crystal, system, functional, remark, principal ¹¹⁹Sn hyperfine value (smallest in size) [MHz], principal ¹¹⁹Sn hyperfine value (middle in size) [MHz], principal ¹¹⁹Sn hyperfine value (largest in size) [MHz]
monoclinic HfO2, "Y–Sn defect pair (Y_{Hf}–Sn_{Hf}), charge +1, spin 1, about C1 symmetry, nucleus: Sn with 6 O at 2.00 to 2.13 Å, part of the defect, 4.52 Å from the atom with the most spin", HSE06, the isotropic part lacks core polarization, 47.7, 48.9, 57.3
cassiterite (SnO2), "In on the Sn site, charge 0, spin 1/2, about Cs symmetry, nucleus: Sn with 6 O at 2.04 to 2.07 Å, 4.74 Å from the atom with the most spin", HSE06, the isotropic part lacks core polarization, 11.3, 11.4, 12.4